| crystal | system | functional | remark | result |
|---|---|---|---|---|
| Ga-Zn-O in the amorphous phase (Ga:Zn at. ratio 1:5) | O atom (bonded to 4 Zn; 3.04 Å from the defect) at an O vacancy holding two H (charge 0; as two H on metals; the missing O was bonded to 2 Ga and 1 Zn; nearest metals Ga at 1.8 Å, Zn at 2.0 Å, Ga at 2.8 Å, Zn at 3.2 Å and Zn at 3.3 Å) | LAK on r2SCAN geometries | such values missed their lab check; a learned potential made the glass; includes a lasting rearrangement of the glass | quadrupole coupling C_Q of ¹⁷O 1.55 MHz |
| In-Ga-O in the amorphous phase (In:Ga at. ratio 2:1) | O atom (bonded to 3 In and 1 Ga; 3.64 Å from the defect) at interstitial H (charge -1; as a hydroxyl; nearest metals In at 2.5 Å, In at 2.7 Å, In at 2.7 Å, In at 2.7 Å and In at 2.8 Å) | DFT (r2SCAN) | such values missed their lab check; a learned potential made the glass; metals trap two of the electrons, and in HSE06 such forms are almost never as stable as charge +1; includes a lasting rearrangement of the glass; the sign means little, as η is near 1 | quadrupole coupling C_Q of ¹⁷O -2.85 MHz; field-gradient asymmetry η 0.93 |
| amorphous indium gallium zinc oxide with an atomic ratio of In:Ga:Zn = 1:4:1 | O atom (bonded to 2 Ga and 2 Zn; 2.60 Å from the defect) at interstitial H (charge -1; as H on metal; nearest metals Ga at 1.6 Å, Zn at 1.8 Å, Ga at 2.8 Å, Ga at 2.9 Å and Ga at 3.0 Å) | HSE06 on r2SCAN geometries | such values missed their lab check; a learned potential made the glass; usually not the lowest form at this charge | quadrupole coupling C_Q of ¹⁷O 3.96 MHz |
| In-Zn-O in the amorphous phase (In:Zn at. ratio 1:5) | O atom (bonded to 4 Zn; 2.95 Å from the defect) at an O vacancy holding one H (charge +1; as H on metal; the missing O was bonded to 2 In and 2 Zn; nearest metals Zn at 1.9 Å, In at 2.2 Å, In at 2.4 Å, Zn at 2.7 Å and Zn at 3.6 Å) | DFT (r2SCAN) | such values missed their lab check; a learned potential made the glass | quadrupole coupling C_Q of ¹⁷O -1.83 MHz; field-gradient asymmetry η 0.20 |
| amorphous In-Ga-Zn oxide (In:Ga:Zn = 3:2:1) | O atom (bonded to 1 In and 2 Ga; 2.56 Å from the defect) at an O vacancy (charge +2; the missing O was bonded to 1 In, 1 Ga and 2 Zn; nearest metals In at 2.2 Å, Zn at 2.3 Å, Ga at 2.5 Å, Zn at 2.6 Å and In at 3.6 Å) | HSE06 on r2SCAN geometries | such values missed their lab check; a learned potential made the glass; includes a lasting rearrangement of the glass | quadrupole coupling C_Q of ¹⁷O -4.84 MHz |
| In-Ga-O in the amorphous phase (In:Ga at. ratio 1:2) | O atom (bonded to 2 In and 2 Ga at 1.85 to 2.37 Å), defect-free, quenched sample 3 | r2SCAN with semicore states | such values missed their lab check; a learned potential made the glass; the sign means little, as η is near 1 | quadrupole coupling C_Q of ¹⁷O 1.75 MHz |
| Ga-Zn-O in the amorphous phase (Ga:Zn at. ratio 1:1) | O atom (bonded to 2 Ga and 1 Zn; 3.33 Å from the defect) at an O vacancy holding two H (charge +2; as one H on metal and a hydroxyl; the missing O was bonded to 2 Ga and 1 Zn; nearest metals Ga at 1.5 Å, Zn at 2.4 Å, Ga at 2.5 Å, Zn at 3.1 Å and Zn at 3.3 Å) | DFT (r2SCAN) | such values missed their lab check; a learned potential made the glass | quadrupole coupling C_Q of ¹⁷O -4.33 MHz; field-gradient asymmetry η 0.81 |
| amorphous In-Ga-Zn oxide (In:Ga:Zn = 1:1:4) | O atom (of a hydroxyl; neighbours Zn at 1.99 Å (which has 4 O), In at 2.17 Å (6 O), Ga at 2.27 Å (5 O); H at 0.982 Å; 0.98 Å from the defect) at interstitial H (charge +1; as a hydroxyl; nearest metals Zn at 2.3 Å, Ga at 2.6 Å, Ga at 2.7 Å, In at 2.9 Å and Zn at 2.9 Å) | DFT (r2SCAN) | such values missed their lab check; a learned potential made the glass | quadrupole coupling C_Q of ¹⁷O -4.96 MHz; field-gradient asymmetry η 0.50 |
| Ga-Zn-O in the amorphous phase (Ga:Zn at. ratio 2:1) | O atom (bonded to 1 Ga and 2 Zn; 2.17 Å from the defect) at an O vacancy holding one H (charge +1; as H on metal; the missing O was bonded to 2 Ga and 1 Zn; nearest metals Ga at 2.1 Å, Zn at 2.4 Å, Ga at 2.5 Å, Ga at 2.6 Å and Zn at 3.2 Å) | HSE06 on r2SCAN geometries | such values missed their lab check; a learned potential made the glass | quadrupole coupling C_Q of ¹⁷O 6.19 MHz |
| amorphous In-Ga oxide (In:Ga = 1:5) | O atom (bonded to 3 Ga; 3.52 Å from the defect) at an O vacancy (charge +2; the missing O was bonded to 2 Ga; nearest metals Ga at 2.7 Å, Ga at 2.7 Å, Ga at 2.9 Å, Ga at 2.9 Å and Ga at 3.4 Å) | HSE06 on r2SCAN geometries | such values missed their lab check; a learned potential made the glass; includes a lasting rearrangement of the glass | quadrupole coupling C_Q of ¹⁷O 5.16 MHz |
| amorphous indium gallium zinc oxide with an atomic ratio of In:Ga:Zn = 3:1:1 | O atom (bonded to 1 In, 1 Ga and 1 Zn; 2.68 Å from the defect) at interstitial H (charge -1; as a hydroxyl; nearest metals Ga at 2.6 Å, Ga at 2.7 Å, In at 2.7 Å, In at 2.8 Å and In at 3.2 Å) | HSE06 on r2SCAN geometries | such values missed their lab check; a learned potential made the glass; metals trap two of the electrons, and in HSE06 such forms are almost never as stable as charge +1 | quadrupole coupling C_Q of ¹⁷O 4.77 MHz |
| amorphous indium gallium zinc oxide with an atomic ratio of In:Ga:Zn = 2:1:3 | O atom (of a hydroxyl; neighbours In at 2.16 Å (which has 6 O), Zn at 2.21 Å (5 O), In at 2.27 Å (6 O); H at 0.993 Å; 0.99 Å from the defect) at interstitial H (charge -1; as a hydroxyl; nearest metals Zn at 2.4 Å, Ga at 2.4 Å, In at 2.6 Å, In at 2.8 Å and Zn at 3.0 Å) | HSE06 on r2SCAN geometries | such values missed their lab check; a learned potential made the glass; metals trap two of the electrons, and in HSE06 such forms are almost never as stable as charge +1; the sign means little, as η is near 1 | quadrupole coupling C_Q of ¹⁷O -4.57 MHz; field-gradient asymmetry η 0.92 |